{"formula": "Al3GeIrSnY3", "sg": "No. 143", "case": "neutral Al vacancy (V_{Al}), supercell of 27 atoms", "xc": "DFT (r2SCAN)", "average outward relaxation of the first-neighbor shell around the defect [Å]": 0.028, "maximum host-atom displacement [Å]": 0.168}